First-principles data

## glassy SiAlBO$_{x}$N$_{y}$ (Si:Al:B = 60:25:15, O:N = 58:42)
r2SCAN results
remark: a learned potential made the glass
static dielectric constant: 6.271

## glassy Si$_{0.74}$Zr$_{0.16}$B$_{0.1}$O$_{1.95}$
r²SCAN+rVV10 results
remark: a learned potential made the glass
longitudinal speed of sound: 4.98 km/s
transverse speed of sound: 2.96 km/s

## glassy Hf$_{0.9}$Al$_{0.1}$O$_{1.95}$
r²SCAN+rVV10 results
remark: a learned potential made the glass
mean Born charge (Al): 2.98 e
mean Born charge (Hf): 4.97 e
mean Born charge (O): -2.46 e

## a-W$_{0.7}$Si$_{0.3}$
r2SCAN results
remark: a learned potential made the glass
density: 15.0 g/cm³

## glassy Zr$_{0.9}$Al$_{0.1}$O$_{1.95}$
r²SCAN+rVV10 results
remark: a learned potential made the glass
harmonic heat capacity (100 K): 0.178 J/(g K)
harmonic heat capacity (150 K): 0.284 J/(g K)
harmonic heat capacity (200 K): 0.368 J/(g K)
harmonic heat capacity (250 K): 0.430 J/(g K)
harmonic heat capacity (300 K): 0.475 J/(g K)
harmonic heat capacity (400 K): 0.532 J/(g K)

## glassy Si–B–N–H (36 at.% Si, 21 at.% B, 16 at.% N and 27 at.% H, 2.413 g/cc)
r²SCAN+rVV10 results
remark: a learned potential made the glass; this method failed its lab check; its conductivities tend to be low
Allen-Feldman thermal conductivity (600 K): 0.873 W/(m K)

## glassy B$_{0.65}$Al$_{0.35}$O$_{1.5}$
r²SCAN+rVV10 results
remark: a learned potential made the glass
harmonic heat capacity (500 K): 1.15 J/(g K)
harmonic heat capacity (600 K): 1.23 J/(g K)

## glassy La$_{0.62}$Al$_{0.22}$Si$_{0.16}$O$_{1.58}$
a learned potential results
density: 5.117 g/cm³
number density: 65.261 atoms/nm³
mean coordination of the cations: 5.896